Calculated properties

tetragonal Li$_5$PSe in P4/mmm, in the unit cell of Li$_5$PS
functional: vdW-DF3-opt2
conduction-band effective mass: 0.48 m_0

CuInHf2O6 in R3
functional: DFT (r2SCAN)
conduction-band effective mass: 0.48 m_0

monoclinic ZnCdCs$_4$Ge$_2$ in C2/m
functional: DFT (PBEsol)
conduction-band effective mass: 0.39 m_0

B1 magnesium sulfide
functional: DFT (r2SCAN)
conduction-band effective mass: 0.35 m_0

monoclinic ordered Sn$_{1.5}$Si$_{1.5}$N$_4$ in C2, uniaxial strain ∥ [001]: +1.5%, transverse dimensions constant
functional: DFT (r2SCAN)
conduction-band effective mass: 0.26 m_0

corundum-type In2O3 in R-3c, +0.75% shear strain between [0001] and [1-100]
functional: DFT (PBEsol)
remark: doubtful: the differences between the cells may be largely numerical noise or rounding
conduction-band effective mass: 0.15 m_0
expt.: unstrained In2O3 (Ia-3): electron mass = 0.3 m_e (density-of-states)

triclinic Ag$_4$SiGeS$_6$ in P1
functional: DFT (PBEsol)
conduction-band effective mass: 0.15 m_0

monoclinic Bi$_2$Sc$_2$Sb$_2$Se$_9$ in Cm
functional: rev-vdW-DF2
remark: doubtful
conduction-band effective mass: 0.86 m_0

Al8P4As3Sb in P3m1
functional: DFT (r2SCAN)
conduction-band effective mass: 0.39 m_0

ZrP2O6H2 in P-3m1, +0.8% biaxial strain in the (0001) plane
functional: HLE17
remark: doubtful
conduction-band effective mass: 1.54 m_0

monoclinic Al$_2$K$_2$S$_3$Te in C2
functional: DFT (r2SCAN)
conduction-band effective mass: 0.32 m_0

orthorhombic C$_2$H$_6$Br$_5$SeTa in Cmc2$_1$, (100) plane strained biaxially by +1.6%
functional: HSE06+D3(BJ)
remark: doubtful
conduction-band effective mass: 3.44 m_0